First-principles data

Compound & Symmetry & Theory & Density of electronic states g(E) within roughly 0.4 eV on either side of the Fermi level [states/eV per atom] \\
\hline
Ga4Rh5Ta & P4/mmm & DFT-r2SCAN & 0.348 \\